Within transition-state theory on r2SCAN+rVV10, the reaction Si-C + NH3 → Si-NH2 + H-C of one molecule with one Si-C bond in a-SiC:H (42 at.% H, Si₄₀C₄₄H₆₀) (at one 1.91 Å bond picked for a low transition state and for a low product, with the attacked Si bonded to 1 H and 3 C, and the leaving C to 1 H and 3 Si at angles of 101°, 103° and 131° to the bond) (remark: not checked against measurements; the glass is a bond-switching model; no tunnelling or back reaction) is found to have a log10(A/s⁻¹) at 25 °C (ZPE term included in A) of 12.7, a base-10 logarithm of the unimolecular rate constant in s⁻¹ for reaction of the pre-reactive complex at 400 °C of 5.4, a log10 of the reaction rate per bond in s⁻¹ at 400 °C, in equilibrium with the gas at 1 bar of -2.8, a log10(A/s⁻¹) at 400 °C (ZPE term included in A) of 12.6, a base-10 logarithm of the unimolecular rate constant in s⁻¹ for reaction of the pre-reactive complex at 900 °C of 8.5 and a log10 of the reaction rate per bond in s⁻¹ at 900 °C, in equilibrium with the gas at 1 bar of 0.8.

Within transition-state theory on r2SCAN+rVV10, the reaction Si-O + HF → Si-F + H-O of one molecule with one Si-O bond in porous organosilicate glass (SiCOH) with two methyl groups to three Si (modelled as Si27C18O45H54) (at one 1.62 Å bond picked for a low transition state, with the attacked Si bonded to 3 O and 1 C, and the leaving O to 2 Si at an angle of 136° to the bond) (remark: not checked against measurements; the glass is a bond-switching model; the highest of 2 saddles; no tunnelling or back reaction) is found to have a log10(A/s⁻¹) at 25 °C (ZPE term included in A) of 12.8, a base-10 logarithm of the unimolecular rate constant in s⁻¹ for reaction of the pre-reactive complex at 400 °C of 4.0, a log10 of the reaction rate per bond in s⁻¹ at 400 °C, in equilibrium with the gas at 1 bar of 0.7, a log10(A/s⁻¹) at 400 °C (ZPE term included in A) of 12.3, a base-10 logarithm of the unimolecular rate constant in s⁻¹ for reaction of the pre-reactive complex at 900 °C of 7.4 and a log10 of the reaction rate per bond in s⁻¹ at 900 °C, in equilibrium with the gas at 1 bar of 2.7.

Within transition-state theory on r2SCAN+rVV10, the reaction Si-H + H2 → Si-H + H2 of one molecule with one Si-H bond in a-SiCN:H with 39 at.% H (modeled as Si₃₆N₂₂C₂₈H₅₄) (reaction at Si having 1 Si–H, 1 Si–N and 2 Si–C bonds, cleaving a representative 1.49 Å bond to H that is coordinated to 1 Si) (remark: not checked against measurements; the glass is a bond-switching model; other bonds change too; no tunnelling or back reaction) is found to have a log10(A/s⁻¹) at 25 °C (ZPE term included in A) of 12.8, a base-10 logarithm of the unimolecular rate constant in s⁻¹ for reaction of the pre-reactive complex at 400 °C of -6.0, a log10 of the reaction rate per bond in s⁻¹ at 400 °C, in equilibrium with the gas at 1 bar of -11.9, a log10(A/s⁻¹) at 400 °C (ZPE term included in A) of 12.3, a base-10 logarithm of the unimolecular rate constant in s⁻¹ for reaction of the pre-reactive complex at 900 °C of 1.6 and a log10 of the reaction rate per bond in s⁻¹ at 900 °C, in equilibrium with the gas at 1 bar of -3.9.

The reaction Si-CH3 + NH3 → Si-NH2 + CH4 of one molecule with one Si-CH3 bond in methylated silica glass (SiCOH) with equal numbers of methyl groups and Si atoms (simulation cell Si₂₂C₂₂O₃₃H₆₆) (for one representative 1.85 Å Si–C bond, attacked Si coordinated by 3 O and 1 C, leaving C by 3 H and 1 Si, at 110°, 111° and 112° to the breaking bond) was studied in transition-state theory on r2SCAN+rVV10 (remark: not checked against measurements; the glass is a bond-switching model; no tunnelling or back reaction), where its log10(A/s⁻¹) at 25 °C (ZPE term included in A) equals 15.5, its base-10 logarithm of the unimolecular rate constant in s⁻¹ for reaction of the pre-reactive complex at 400 °C equals -2.3, its log10 of the reaction rate per bond in s⁻¹ at 400 °C, in equilibrium with the gas at 1 bar equals -11.0, its log10(A/s⁻¹) at 400 °C (ZPE term included in A) equals 14.0, its base-10 logarithm of the unimolecular rate constant in s⁻¹ for reaction of the pre-reactive complex at 900 °C equals 4.2 and its log10 of the reaction rate per bond in s⁻¹ at 900 °C, in equilibrium with the gas at 1 bar equals -3.7.

The reaction Si-O + HBr → Si-Br + H-O of one molecule with one Si-O bond in Si₂N₂O (amorphous) (attack on Si bonded to 1 O and 3 N, cleaving one typical 1.64 Å bond to O that bridges 2 Si at 126°) was studied in transition-state theory on r2SCAN+rVV10 (remark: not checked against measurements; a learned potential made the glass; the highest of 2 saddles; rough, as the saddle's unstable mode wasn't resolved; no tunnelling or back reaction), where its log10(A/s⁻¹) at 25 °C (ZPE term included in A) equals 11.0, its base-10 logarithm of the unimolecular rate constant in s⁻¹ for reaction of the pre-reactive complex at 400 °C equals -10.2, its log10 of the reaction rate per bond in s⁻¹ at 400 °C, in equilibrium with the gas at 1 bar equals -20.0, its log10(A/s⁻¹) at 400 °C (ZPE term included in A) equals 11.7, its base-10 logarithm of the unimolecular rate constant in s⁻¹ for reaction of the pre-reactive complex at 900 °C equals -0.6 and its log10 of the reaction rate per bond in s⁻¹ at 900 °C, in equilibrium with the gas at 1 bar equals -9.3.

Within transition-state theory on r2SCAN+rVV10, the reaction Si-F + H2 → Si-H + HF of one molecule with one Si-F bond in fluorosilicate glass (SiOF) with 7 atomic percent fluorine (model composition Si₃₆F₈O₆₈) (one 1.59 Å bond chosen for a low-energy saddle point, first shell of the attacked Si: F at 1.59 Å and O at 1.60, 1.60 and 1.62 Å, first shell of the leaving F: 1 Si) (remark: not checked against measurements; the glass is a bond-switching model; no tunnelling or back reaction) is found to have a log10(A/s⁻¹) at 900 °C (ZPE term included in A) of 8.9.

Within transition-state theory on r2SCAN+rVV10, the reaction Si-C + H2O → Si-OH + H-C of one molecule with one Si-C bond in OSG (SiCOH) with a Si-CH₂-Si to Si-O-Si ratio of 1:3 (Si₃₂C₁₆O₄₈H₃₂ cell) (attack at the Si of one SiO2C2 unit, 1.87 Å bond picked for low final-state energy, leaving C attached to 2 H and 2 Si at 107°, 111° and 116° to this bond) (remark: not checked against measurements; the glass is a bond-switching model; no tunnelling or back reaction) is found to have a log10(A/s⁻¹) at 900 °C (ZPE term included in A) of 11.8.

Within transition-state theory on r2SCAN+rVV10, the reaction B-O + H2 → B-H + H-O of one molecule with one B-O bond in borophosphosilicate glass with a 3:2:14 molar ratio of boron to phosphorus to silicon (model composition Si₂₈B₆P₄O₇₅) (attack on B in one BO3 unit, breaking a representative 1.35 Å bond to the O that bridges 1 B and 1 Si at 149°) (remark: not checked against measurements; the glass is a bond-switching model; the attacked bond doesn't fully break; no tunnelling or back reaction) is found to have a log10(A/s⁻¹) at 900 °C (ZPE term included in A) of 10.8.